monoclinic AsSb<sub>5</sub> [Cm, no. 8], -2.4% biaxial strain in the (001) plane, other dimensions held by r²SCAN+D3(BJ) => computed band-gap energy 0.00 eV
hexagonal Ru<sub>2</sub>Ge [P6<sub>3</sub>/mmc, no. 194] by r²SCAN => mean density of states in a window of roughly ±0.2 eV centred on E<sub>F</sub> 0.921 states/eV per atom, spin polarization near the Fermi level -49.37 %, maximum local spin moment 1.169 μB
monoclinic ordered InAs<sub>0.5</sub>Sb<sub>0.5</sub> [Cm, no. 8] by r²SCAN => cell volume per atom 31.8 A^3/atom
CdZrO3 [R-3] by HSE => computed band-gap energy 4.75 eV
Ba2ScMoO6 [C2/m], on the lattice of Ca2ScMoO6 by PBEsol+DMFT => maximum long-time d-shell magnetic moment in the paramagnetic phase 0.454 μB, largest equal-time local magnetic moment of any d shell 1.619 μB, quasiparticle mass enhancement factor m*/m<sub>b</sub> 1.427
monoclinic Fe<sub>3</sub>Au<sub>8</sub> [C2/m, no. 12], spins ferromagnetic by GGA-PBEsol => magnetic moment 0.86 μB per atom
tetragonal Mg<sub>4</sub>VO<sub>5</sub> [I4/m, no. 87], spins up-up-down by GGA-PBEsol => ⟨d<sub>NN</sub>⟩ 2.093 Å
orthorhombic HfTaW<sub>6</sub>S<sub>12</sub>Se<sub>4</sub> [Imm2, no. 44] by MGGAC => computed band-gap energy 0.00 eV